Calculated properties

r2SCAN meta-GGA predicts that ordered PbS0.2Se0.8 in Immm has a lattice constant a of 4.338 Å, a lattice constant b of 6.143 Å, a lattice constant c of 21.70 Å, a density of 7.947 g/cm³, a mean distance to the nearest neighbour of 3.051 Å and a shortest distance from S to its first shell of neighbours of 3.005 Å.
PW91 gives ordered Ta0.5Nb0.5As0.5P0.5 in Cm (remark: doubtful: it includes the strain energy of another functional's geometry) a formation energy of -0.8 eV/atom.
DFT (PBE) predicts that ordered K0.5Na0.5H2N in Pm (under an applied pressure of 1.5 GPa) has a hole mass (harmonic mean over directions) of 1.233 m_e.
DFT (PBE) gives tantalum phosphide in P-6m2 (ε_biax = +1.2% in the (0001) plane) a lowest optical phonon at the zone centre (negative if imaginary) of 326.0 cm⁻¹.
DFT (PBEsol) gives V3Pt in Pm-3n (constrained to the Ti3Pt lattice) a density of states within about 0.2 eV of the Fermi level of 1.618 states/eV per atom and a largest spin moment on one atom of 0.000 μB.
DFT (PBEsol) gives FeNiB2 in Pmc21 (+1.6% uniaxial strain along [010]) a calculated band gap of 0.0 eV.
MACE-MPA-0 (machine-learned potential) gives RbOs2Se6 in Fd-3m a lowest optical phonon at the zone centre (negative if imaginary) of -62.26 cm⁻¹.
DFT (PBEsol) gives L12 PtCu3 (constrained to the PtNi3 lattice) (remark: doubtful) a mean Fermi velocity of 5.079 10⁵ m/s.